First-principles data

MgCdTe₂ (magnesium cadmium telluride) [P3m1], Bi atom occupying a Mg lattice site (BiMg), 1 in 9 by DFT (LDA) (remark: doubtful) -> total spin moment per cell 0.499 μB, highest spin moment of any atom 0.206 μB
Sn₃Si₅ (tin silicide) [Cmm2], neutral Si vacancy (VSi) (site 3 of 3), 32-atom cell by LAK -> calculated occupied-unoccupied gap 0.000 eV
β-Ga₂O₃, (100) facet, 6.0 Å film by optB88-vdW -> calculated minimum direct band gap 2.195 eV; vs expt.: bulk Ga2O3 (β, C2/m): smallest direct gap = 4.9 eV (ARPES)
Ti2NbN3 [Immm] by rVV10 (remark: doubtful: it includes the strain energy of another functional's geometry) -> formation energy per atom -1.53 eV/atom
Na₂BrCl [P4/mmm], neutral Li in an interstitial position (Liᵢ), 32-atom cell, from the pure elements by PBE+D4 (remark: doubtful: it includes the strain energy of another functional's geometry) -> E_f 1.63 eV
FeSi-type PtAl, (001) facet, 4.9 Å film by DFT (r2SCAN) -> average nearest-neighbor distance ⟨d_NN⟩ 2.502 angstrom, separation of the film's two opposite outermost atomic planes 3.088 angstrom, smallest interatomic separation 2.480 angstrom
Mg₂CdCu₃O₆ (magnesium cadmium copper oxide) [Cm] by DFT (PBE) -> formation energy per atom -1.21 eV/atom
hcp Rh [P6₃/mmc], (112̄0) facet, 6.8 Å film by MEAM (force field) -> γ_surf 2.89 J/m2
alpha-PbO [P4/nmm], 2D sheet, 4 layers by HSE06@PBE -> calculated electronic band gap 2.33 eV; vs expt.: bulk PbO (α-PbO litharge, tetragonal, P4/nmm): band gap = 1.92 eV
PtS₂ (platinum sulfide) [P3̄m1], 2D sheet, 2 layers by hybrid DFT (HSE06) -> E_vac − E_VBM 6.07 eV
wurtzite GaP [P6₃mc], (112̄0) facet, 7.8 Å film by PBEsol+D3(BJ) -> CBM depth below vacuum 3.90 eV; vs expt.: GaP (cubic, F-43m): electron affinity = 3.8 eV
Ti₂CoNiSi₂ (titanium cobalt nickel silicide) [Pmn2₁], (100) facet, 7.3 Å film by DFT (PBEsol) (remark: doubtful: it includes the strain energy of another functional's geometry) -> γ_surf 2.85 J/m2
InAlPAs [R3m], (112̄0) facet, 4.1 Å film by DFT (PBE) -> calculated electronic band gap 1.94 eV
Li₂TaNbO₆ (lithium tantalum niobium oxide) [R3̄], W atom occupying a Ta lattice site (WTa), 1 in 4 by optB88-vdW (remark: doubtful: it includes the strain energy of another functional's geometry) -> substitution energy E_sub 3.04 eV
intermetallic LiAg₂Cd [Fm3̄m], (110) facet, 11.7 Å film by DFT (PBE) -> average nearest-neighbor distance ⟨d_NN⟩ 2.815 angstrom, separation of the film's two opposite outermost atomic planes 9.615 angstrom, smallest interatomic separation 2.777 angstrom
intermetallic GaAlBi₂ [P3m1], (112̄0) facet, 8.9 Å film by PBE+D3 -> E_vac − E_VBM 4.43 eV
NaLaW₂O₈ (sodium lanthanum tungsten oxide) [C2], neutral W vacancy (VW) (site 1 of 2), 24-atom cell by DFT (r2SCAN) -> average outward relaxation of the first-neighbor shell around the defect -0.399 angstrom, max. displacement of host atoms 1.135 angstrom
vacancy-ordered double perovskite Rb2WCl6 [Fm-3m] by DFT (r2SCAN) (remark: doubtful: the average over energy may be far from the value at the Fermi level itself, and can even change the other way) -> N(E) within ~0.4 eV of E_F 0.778 states/eV per atom
SnGeO₄ [Cmmm] by SevenNet-l3i5+D3(BJ) (machine-learned potential) -> isotropic shear modulus μ (Hill approximation) 102.7 GPa, aggregate Young's modulus Y (VRH) 263.4 GPa
Si5C [Imm2], (100) surface, 5.3 Å film by DFT (PBEsol) -> workfunction 5.14 eV
HfZrO4 [Pmmn], (100) surface, 5.4 Å film by HSE06@PBE -> calculated electronic band gap 4.41 eV
InGaP₂ (indium gallium phosphide) [P3m1], (112̄0) facet, 6.0 Å film by PBEsol+D3 -> calculated electronic band gap 1.11 eV; vs expt.: bulk Ga0.5In0.5P (alloy, F-43m): band gap = 1.9 eV (298 K, direct, random alloy (disordered Ga/In))
HfWN₂O₂ [Pc] by DFT (PBEsol) (remark: doubtful) -> ε(0) 32.2
clinopyroxene MgGeO3 [C2/c], (001) surface, 10.3 Å film by HSEsol -> CBM depth below vacuum 4.17 eV
MgAl7 [R-3m] by revPBE+D3(BJ) -> N(E) within ~0.4 eV of E_F 0.360 states/eV per atom
Li3Cd3Ag6Sn4 [Cm] by WC -> N(E) within ~0.4 eV of E_F 0.261 states/eV per atom
bcc Fe [Im-3m], (001) surface, 14.2 Å film by MACE-MPA-0 (machine-learned potential) -> γ_surf 2.50 J/m2; vs expt.: Fe (Im-3m): mean surface energy = 2 J/m² (rounded value)
BaSr2Ti3O9 [P-3m1] by MACE-MPA-0 (machine-learned potential) -> elastic stiffness constant C44 101.4 GPa, Poisson's ratio (Hill) 0.245, polycrystalline longitudinal elastic wave velocity v_l 7.725 km/s, transverse elastic wave velocity in the polycrystal 4.487 km/s, Θ_D (elastic) 637.9 K
rock-salt SrTe [Fm-3m], (110) surface, 4.7 Å film by PW91 -> E_vac − E_VBM 4.66 eV
vacancy-ordered double perovskite Cs₂PbCl₆, (111) facet, 6.3 Å film by PET-MAD-S 1.6 (machine-learned potential) -> γ_surf 0.09 J/m2
Sn3S2Se3Te [Cm], sheet, 2 layers by DFT (LDA) -> N(E) within ~0.2 eV of E_F 0.119 states/eV per atom
In₂S₃ (indium sulfide) [R3̄m], 2D sheet, 2 layers by r2SCAN+D3(BJ) -> CBM depth below vacuum 5.82 eV